| Compound | System | Functional | Remark | Result |
|---|---|---|---|---|
| SiO2/Si(110) | Si atom (bonded to 1 H at 1.70 Å and 4 Si at 2.34 to 2.52 Å; bonded to the added H; 7.0 Å into the Si from the interface) at interstitial H (charge -1; 8.4 Å into the Si from the interface) in a stack | PBEsol ΔSCF on HSE06 geometries | atoms' shifts narrowly missed their lab check; one small model of the interface; the frozen core made Si's shifts 12% too large in test molecules | Si 2p CLS vs. the average BE inside defect-free Si -0.41 eV; Si 2p initial-state shift with respect to the average binding energy in the interior of the silicon without the defect -0.44 eV; final-state relaxation part of the Si 2p chemical shift vs. the average line inside defect-free silicon 0.03 eV |
| SiO2 on polar 4H-SiC surfaces | Si atom (bonded to 3 O at 1.63 to 1.64 Å and 1 Si at 2.41 Å; 1.4 Å from the defect's centre; 2.6 Å into the amorphous SiO2 from the interface at the Si face (0001) of 4H-SiC) at an O vacancy (charge 0; 2.7 Å into the amorphous SiO2 from the interface at the Si face (0001) of 4H-SiC) in a stack | r2SCAN ΔSCF on HSE06 geometries | atoms' shifts narrowly missed their lab check; one small model of the interface; the frozen core made Si's shifts 12% too large in test molecules; includes this model's interface dipole | Si 2p core-level shift (CLS) referenced to the average binding energy inside the 4H-SiC with the defect absent 1.69 eV |
| SiO2 over Si3N4 | Si atom (bonded to 1 O at 1.61 Å, 2 N at 1.67 to 1.81 Å and 1 Br at 2.19 Å; bonded to the added Br; 0.7 Å into the amorphous Si3N4 from the interface) at a Si dangling bond (backed by two N and one O) with added Br (charge 0; 0.2 Å into the amorphous SiO2 from the interface) in a stack | PBEsol ΔSCF on HSE06 geometries | atoms' shifts narrowly missed their lab check; one small model of the interface; the frozen core made Si's shifts 12% too large in test molecules | ΔBE(Si 2p) vs. the interior mean of defect-free amorphous Si3N4 0.58 eV; initial-state contribution to the Si 2p core-level shift relative to the mean line position inside defect-free amorphous Si3N4 0.47 eV; final-state relaxation component of the silicon 2p photoemission shift from the average line inside the amorphous Si3N4 before the defect is introduced 0.11 eV |
| SiO2 on strained Si0.75Ge0.25(001) lattice-matched in plane to Si | Si atom (bonded to 3 Si at 2.32 to 2.36 Å and 1 Ge at 2.41 Å; 3.8 Å from the defect's centre; 7.7 Å into the Si0.75Ge0.25 from the interface) at a Ge vacancy (charge -2; 7.7 Å into the Si0.75Ge0.25 from the interface) in a stack | r2SCAN ΔSCF on HSE06 geometries | atoms' shifts narrowly missed their lab check; one small model of the interface; the alloy is an ordered stand-in; the frozen core made Si's shifts 12% too large in test molecules | Si 2p XPS chemical shift relative to the average binding energy inside defect-free Si0.75Ge0.25 -0.80 eV |